Simulation summary

Ti3SiC2 (P63/mmc), Bi on C's site
functional: DFT (r2SCAN)
Bader charge on Bi: -0.75 e
μ(Bi): 0 μB
relaxation volume: 25.8 Å3
shortest Bi-Ti interatomic distance: 2.45 Å
shortest Bi-C interatomic distance: 3.12 Å

N3Ta4 (I4/mmm), substitutional Bi impurity at the N site, NaCl-type lattice with ordered vacancies, most favourable of the nonequivalent sites
functional: DFT (r2SCAN)
Bader charge on Bi: -1.04 e
μ(Bi): 0 μB
relaxation volume: 24.7 Å3
shortest Bi-Ta interatomic distance: 2.54 Å
shortest Bi-N interatomic distance: 3.07 Å